First-principles data

Crystal & Space group & System & Method & Remark & Result & measured \\
\hline
Cu$_{2}$Mg$_{5}$Ca & Immm, no. 71 & (010) facet, film thickness 12.3 Å & DFT (r2SCAN) & - & work function φ 3.4 eV & - \\
Pb$_{4}$Se$_{3}$Te & Imm2, no. 44 & (100) facet, film thickness 15.5 Å & HISS+SOC & - & CBM depth below vacuum 4.4 eV & - \\
AsS$_{2}$ & P2$_{1}$, no. 4 & Te$_{S}$ center (site 6 of 8), dopant: Te, 6.25% & DFT (LDA) & - & computed largest gap near E$_{F}$ 0.850 eV; computed occupied-unoccupied gap 0.850 eV & - \\
SiS & - & 2D sheet & DFT (LDA) & - & ionization potential 4.9 eV & - \\
SiO$_{2}$ & C2, no. 5 & - & DD-RSH-CAM & - & computed largest gap near E$_{F}$ 11.43 eV; computed occupied-unoccupied gap 11.43 eV & SiO2 (hexagonal, P3121): band gap = 8.9 eV (direct) \\
Ta$_{2}$Ge & Pnma, no. 62 & (100) facet, film thickness 6.8 Å & DFT (LDA) & - & density of states N(E) averaged over approximately E$_{F}$ ± 0.2 eV 0.680 states/eV per atom & - \\
La2ZnPtO6 & C2/m & - & DFT (r2SCAN) & - & a-axis length 9.776 Å; unit cell dimension b 5.549 Å; c 5.687 Å & - \\
ilmenite-type ZnGeO$_{3}$ & R-3, no. 148 & (10-11) facet, film thickness 12.4 Å & HSEsol & doubtful: it includes the strain energy of another functional's geometry & surface energy γ 1.6 J/m² & - \\